Calculated properties

Q: What does HSE06 hybrid DFT give for W on Hf's site next to a vacancy of O in monoclinic HfO2 (P21/c) (charge -2, spin 1, on the O site with 3 Hf at a mean 2.08 Å, about C1 symmetry, nucleus: Hf with 7 O at 2.05 to 2.26 Å, 3.73 Å from the atom with the most spin) (remark: hardly checked against measurements for such a metal; the ground state is unsure; the isotropic part lacks core polarization)?
A: The principal ¹⁷⁷Hf hyperfine value (smallest in size) is 5.05 MHz, the principal ¹⁷⁷Hf hyperfine value (middle in size) is 5.28 MHz and the principal ¹⁷⁷Hf hyperfine value (largest in size) is 6.00 MHz.

Task: estimate the HSE06 hybrid DFT result for a complex of boron replacing silicon and hafnium replacing silicon in alpha-quartz silicon(IV) oxide (P3221, #154) (charge 0, spin 1/2, about C1 symmetry, nucleus: Hf with 4 O at 1.90 to 2.03 Å, part of the defect, 2.03 Å from the atom with the most spin) (remark: the isotropic part lacks core polarization).
Answer: principal ¹⁷⁷Hf hyperfine value (smallest in size) -6.65 MHz, principal ¹⁷⁷Hf hyperfine value (middle in size) 7.43 MHz and principal ¹⁷⁷Hf hyperfine value (largest in size) -7.80 MHz